At the HSE06 on r²SCAN geometries level, an O atom (bonded to 3 In and 1 Zn; 2.67 Å from the defect) at interstitial H (charge -1; as H on metal; nearest metals In at 1.8 Å, Zn at 1.9 Å, Zn at 2.1 Å, Zn at 2.3 Å and In at 3.2 Å) in amorphous InGaZnO₄ generated with a cooling rate of 3 K/ps (remark: such values missed their lab check; a learned potential made the glass; usually not the lowest form at this charge; includes a lasting rearrangement of the glass) shows a ¹⁷O QCC (C_Q) of 2.27 MHz.